Simulation summary

Task: estimate the DFT (PBEsol) result for Co2MoW [P4/mmm].
Answer: θD^el 461.9 K

Q: What does DFT (r2SCAN) give for InKCl3 [R-3]?
A: The θD^el is 147.6 K.

Q: What does hybrid DFT (HSE06) give for ZnPtY2 [P4/mmm] (same cell size and shape as Y2NiZn)?
A: The θD^el is 280.6 K.

Q: What does hybrid DFT (HSE06) give for GaCu2Ag [P4/mmm] (on the lattice of AuCu2Ag)?
A: The θD^el is 226.4 K.

Q: What does DFT (PBEsol) give for NiTiSi2 [Cmcm]?
A: The θD^el is 545.2 K.

Q: What does DFT (r2SCAN) give for Ru5Rh [Cmmm]?
A: The θD^el is 563.8 K.

Q: What does hybrid DFT (HSE06) give for LiAlS2 (lithium aluminum disulfide) [I-42d]?
A: The θD^el is 423.9 K.

Q: What does DFT (r2SCAN) give for AuSrO2 [R-3m]?
A: The θD^el is 177.3 K.

When MnTe (P63/mmc) is measured, the Debye temperature is 166 K (calorimetric, from heat capacity at 80 to 100 K).
Q: What does DFT (PBEsol) give for zincblende manganese telluride (remark: not the ground state)?
A: The θD^el is 152.9 K.

Task: estimate the DFT (PBEsol) result for Cr2Y2C3 [C2/m].
Answer: θD^el 496.5 K

Q: What does DFT (PBEsol) give for NbSe (niobium monoselenide) [P6_3/mmc] (same cell size and shape as NbS)?
A: The θD^el is 486.2 K.

Task: estimate the DFT (r2SCAN) result for BAl2N2As [P3m1].
Answer: θD^el 800.7 K

Task: estimate the hybrid DFT (HSE06) result for SnHfO4 [Cmmm].
Answer: θD^el 521.6 K

Q: What does DFT (PBEsol) give for CaLa2PbO6 [R-3]?
A: The θD^el is 349.2 K.

Task: estimate the DFT (PBEsol) result for Sn5Co2Y4 [C2/m].
Answer: θD^el 287.4 K

Task: estimate the hybrid DFT (HSE06) result for Ag4TiMg [Cmmm].
Answer: θD^el 266.0 K

Q: What does DFT (r2SCAN) give for Zr2Al2BaO8 [P-3]?
A: The θD^el is 328.2 K.

Q: What does DFT (r2SCAN) give for BaSrZn2 [R3m]?
A: The θD^el is 125.8 K.

Q: What does DFT (r2SCAN) give for CsRbBr2F4 [R-3m]?
A: The θD^el is 167.9 K.

Q: What does DFT (r2SCAN) give for PtFeSe4 [P2_1/c] (remark: doubtful)?
A: The θD^el is 325.1 K.

Task: estimate the DFT (PBEsol) result for Zn4CuRh [C2/m].
Answer: θD^el 295.5 K

Task: estimate the SevenNet-l3i5 (machine-learned potential) result for GaCoRuMn [R3m].
Answer: θD^el 377.4 K

Task: estimate the HISS result for Zn3IrHf4 [Pmmm].
Answer: θD^el 276.4 K

Q: What does DFT (r2SCAN) give for Ag3VSSe3 [R3m]?
A: The θD^el is 146.6 K.

Q: What does DFT (PBEsol) give for BiLaBa2O6 [C2/m]?
A: The θD^el is 322.4 K.

Q: What does MACE-MPA-0 (machine-learned potential) give for NaBiTi2O6 (sodium bismuth titanate) [C2/m]?
A: The θD^el is 375.4 K.

Q: What does hybrid DFT (HSE06) give for Ni3ZrGe2Si2 [Pm]?
A: The θD^el is 383.1 K.

Q: What does DFT (r2SCAN) give for Lu3CaSe4 [Cmmm] (same cell size and shape as CaLa3Se4)?
A: The θD^el is 163.8 K.

Q: What does hybrid DFT (HSE06) give for PbV3 [Cmcm]?
A: The θD^el is 339.1 K.

Task: estimate the hybrid DFT (HSE06) result for CeNF [R-3m].
Answer: θD^el 417.4 K

Q: What does PET-MAD-S 1.6 (machine-learned potential) give for Pd5Ir3 [Cmmm]?
A: The θD^el is 332.7 K.

Task: estimate the DFT (PBEsol) result for GaSiO3 [P-31m].
Answer: θD^el 618.5 K